Ti2ZnGe3 [Amm2] by DFT (LDA) → density of states within about 0.2 eV of the Fermi level 0.518 states/eV per atom
Ni2Zr3Ge4 [C2/m] by HSEsol → density of states within about 0.4 eV of the Fermi level 0.355 states/eV per atom
CsHg2GaSe4 [I222], (001) surface, 13.7 Å film by DFT-r2SCAN → surface energy 0.14 J/m²
BaRh2GeP [I4mm], (100) surface, 8.0 Å film by HSE12s+SOC → density of states within about 0.2 eV of the Fermi level 0.348 states/eV per atom
Rb2ThSnS4 [P2/m], neutral rubidium vacancy (site 1 of 2), 32-atom cell, chemical potentials of the pure elements by DFT-r2SCAN → defect formation energy 2.69 eV
Ti3TaNb2Ru6(10-10) slab [P-3m1], t_film = 7.6 Å by HISS → work function 3.52 eV
SrHN(010) slab [Pnma], t_film = 5.8 Å by TASK → ionization potential 2.16 eV
SrMg2Cu2Sn2 [R-3m], Ag substituting for Mg, 1 in 8 by SG4 (remark: doubtful: it includes the strain energy of another functional's geometry) → substitution energy 0.18 eV